Calculations on ScPdSb (P63mc) with DFT (r2SCAN) yield a formation enthalpy of -1.0 eV atom⁻¹. With DFT (r2SCAN), we obtain for Mg₂Rh₅GaB₂ (P4/mbm, No. 127) a perceptual lightness L* of 74, an a* of 0.00, a CIELAB b* of 2 and a C*_ab of 2. With DFT (r2SCAN), we obtain for Sr2CuAu4Ga3 (P-4m2) a 4p-projected electron count per Ga site in the occupied bands of 2.6 and an occupied Ga 4p band centre relative to E_F of -2.99 eV. With r2SCAN+U+rVV10, we obtain for Rb₂VCl₅ (Fmm2, No. 42) a V quadrupolar coupling constant C_Q (absolute value) of 14.1 MHz and a highest nuclear quadrupole resonance frequency of vanadium of 2.89 MHz. Calculations on cubic Ca₂Si with DFT (r2SCAN) yield an average Bader charge of Ca of 1.34 e and an average Bader charge of Si of -2.68 e. With DFT (r2SCAN), we obtain for CaBi₂SnO₈ (Cmmm, No. 65) a bulk-to-shear modulus ratio of 2.20, a longitudinal acoustic velocity of 5.68 km s⁻¹, a transverse acoustic velocity of 3.02 km s⁻¹, an average acoustic velocity of 3.38 km s⁻¹, a T_D of 422 K and a minimum lattice thermal conductivity of 1.1 W/(m K). With DFT (r2SCAN), we obtain for La₂Rh₄Ga₃Ge (P4̄m2, No. 115) a volume-normalized absorption cross section of a small nanosphere in water (400–700 nm) of 18 μm²/μm³ and a volume-normalized absorption cross section of a small nanosphere in water (700–1350 nm) of 5.5 μm²/μm³. Calculations on C₁₇H₁₆Br₂N₂ (P2₁, No. 4) with r2SCAN + spin-orbit coupling yield a spin-splitting energy ΔE (VB) of 0.00 meV and a conduction-band spin splitting Δ_c of 0.00 meV.